First-principles data

Compound & Symmetry & Functional & Remark & Energy of formation [eV/atom] \\
\hline
Ta-Au compound TaAu2 & P6/mmm & OFR2 & - & -0.07 \\
Hf3SSeTe4 & P3m1 & HSE06+D3(BJ) & doubtful: it includes the strain energy of another functional's geometry & -1.19 \\
Ba-In compound BaIn2 & Imma & MACE-MPA-0 (machine-learned potential) & - & -0.49 \\
sodium zinc aluminum selenide (NaZn2AlSe4) & Ama2 & r2SCAN & doubtful: it includes the strain energy of another functional's geometry & -0.93 \\